DFT-r2SCAN predicts that Ge2 Si1 Sr2 [C2/c, No. 15] has a heat of formation of -0.6 eV atom⁻¹.

DFT-r2SCAN predicts that Cd4ZnS5 [R3m] has a heat of formation of -0.8 eV atom⁻¹.